Computed values

Task: estimate the PBEsol+DMFT result for a Mn substitutional on Cr (site 2 of 2) in Cr2YSrO8 (I-4m2) (1/6 substitution).
Answer: largest persistent d-electron local moment in the paramagnet 1.802 μ_B and maximum equal-time d-shell moment 2.299 μ_B

Task: estimate the PBEsol+DMFT result for Pt substituting for Ir (13-fold site) in Ti5MnIr6 (Immm) (1 in 12).
Answer: largest persistent d-electron local moment in the paramagnet 3.225 μ_B and maximum equal-time d-shell moment 3.473 μ_B

Q: What does PBEsol+DMFT give for copper monoxide (P4/nmm)?
A: The largest persistent d-electron local moment in the paramagnet is 0.831 μ_B and the maximum equal-time d-shell moment is 0.932 μ_B.

Q: What does PBEsol+DMFT give for the (101) facet of Fe3Ta2Zr (P4/mmm) (d_slab = 11.6 Å)?
A: The largest persistent d-electron local moment in the paramagnet is 2.277 μ_B and the maximum equal-time d-shell moment is 2.587 μ_B.